LDA run on SnVS4 (R3m), with the lattice vectors of SnMoS4 finished: density of states within about 0.2 eV of the Fermi level = 0.692 states/eV per atom, spin polarisation near the Fermi level = -18.73 %, largest spin moment on one atom = 0.254 μB
LDA (VWN) run on HfRhPt (Imm2), with the lattice vectors of TaRhPt finished: density of states within about 0.2 eV of the Fermi level = 0.833 states/eV per atom, mean Fermi velocity = 3.371 10⁵ m/s